crystal	symmetry	system	theory	remark	formation energy [eV]
Ca$_{2}$MnPd$_{3}$As$_{4}$	P$\bar{4}$m2, no. 115	neutral Pd-on-As antisite (site 2 of 3), 30 atoms per supercell, pure elements as reference	SevenNet-0 (machine-learned potential)	-	-0.50
TiMnPd$_{6}$	P4/mmm, no. 123	neutral Ti-site vacancy, 32 atoms per supercell, pure elements as reference	PET-OMat-S (machine-learned potential)	-	3.91
B2 OsSi	-	neutral Si-site vacancy, 32-atom simulation cell, Si-rich chemical potentials	PBEsol	doubtful	2.05
MgZrPd$_{2}$	P4/mmm, no. 123	neutral Pd-site vacancy, 32 atoms per supercell, pure elements as reference	r2SCAN	-	1.89
Ga$_{2}$Te$_{5}$	C2/m, no. 12	neutral Te-site vacancy (4-fold site), 35-atom simulation cell, Te-rich chemical potentials	r2SCAN+D3(BJ)-ATM	-	1.62
ordered Mg$_{0.5}$Zn$_{0.5}$O	C222, no. 21	neutral Zn-site vacancy (site 1 of 2), 24 atoms per supercell, pure elements as reference	MACE-MPA-0 (machine-learned potential)	-	4.94
CdZn7Te8	P3m1	neutral Te vacancy (site 8 of 8), 48-atom cell, from the pure elements	PET-OMAD-S+D3(BJ) (machine-learned potential)	-	3.17
Ti$_{2}$Mo$_{2}$C$_{3}$	R$\bar{3}$m, no. 166	neutral Ti-site vacancy, 28 atoms per supercell, pure elements as reference	r2SCAN	-	7.34
Ga4Al3As7	R3	neutral Al-on-Ga antisite (site 2 of 2), 42-atom cell, from the pure elements	r2SCAN	-	-0.35
Fe2Pt9Ag	P4/mmm	neutral Pt vacancy (site 1 of 4), 48-atom cell, from the pure elements	PBEsol	-	1.17
MgLaGa$_{2}$Al	I$\bar{4}$m2, no. 119	neutral Mg-site vacancy, 25 atoms per supercell, pure elements as reference	PBEsol	-	0.93
Sb2AsS2	-	neutral As vacancy in a sheet, 30-atom cell, from the pure elements	PBEsol	-	1.19
TiCu$_{3}$Zn$_{4}$	P4/mmm, no. 123	neutral Zn-on-Ti antisite, 32 atoms per supercell, pure elements as reference	r2SCAN	-	0.63
Pb$_{3}$Sn$_{2}$S$_{3}$Se$_{2}$	Cm, no. 8	neutral S-on-Se antisite (next to 3 Pb and 3 Sn), 30 atoms per supercell, pure elements as reference	PET-MAD-S 1.6 (machine-learned potential)	-	-0.08
Pt$_{2}$NiCu$_{9}$	Cmmm, no. 65	neutral Ni-on-Cu antisite (site 2 of 4), 24 atoms per supercell, pure elements as reference	PBEsol	-	0.25
Ti$_{5}$Nb$_{3}$C$_{2}$N$_{6}$	Pm, no. 6	neutral Nb-site vacancy (next to 1 C and 5 N), 32 atoms per supercell, pure elements as reference	r2SCAN+SOC	doubtful: it includes the strain energy of another functional's geometry	2.22
Pb$_{3}$CdSSe$_{3}$	P1, no. 1	neutral Cd-on-Pb antisite (site 1 of 3), 32 atoms per supercell, pure elements as reference	r2SCAN+SOC	doubtful: it includes the strain energy of another functional's geometry	-0.10
Ga3PAsSb	P3m1	neutral P-on-Ga antisite (next to 3 As and 1 P), 36-atom cell, from the pure elements	N12	doubtful: it includes the strain energy of another functional's geometry	2.42
Pb$_{7}$SSe$_{4}$Te$_{2}$	C2/m, no. 12	neutral Li in an interstitial position, 42 atoms per supercell, pure elements as reference	PBEsol	doubtful	-0.43
GaAl5As2Sb4	P3m1	neutral As-on-Sb antisite (site 4 of 4), 48-atom cell, from the pure elements	PET-OMat-S (machine-learned potential)	-	-0.62
Hf$_{6}$VSb$_{2}$	P31m, no. 157	neutral Hf-site vacancy (14-fold site), 27 atoms per supercell, pure elements as reference	HSE06	doubtful: it includes the strain energy of another functional's geometry	0.75
TiNiAl2	P3m1	neutral O interstitial, 36-atom cell, from the pure elements	r2SCAN-L	doubtful: it includes the strain energy of another functional's geometry	-3.14
InAl$_{5}$As$_{3}$Sb$_{3}$	P3m1, no. 156	neutral As-site vacancy (next to 4 Al), 36 atoms per supercell, pure elements as reference	PBEsol	-	3.40
Mg$_{14}$ZnSi	P$\bar{6}$m2, no. 187	neutral Mg-site vacancy (next to 10 Mg, 1 Si and 1 Zn), 32 atoms per supercell, pure elements as reference	vdW-DF2	doubtful: it includes the strain energy of another functional's geometry	0.41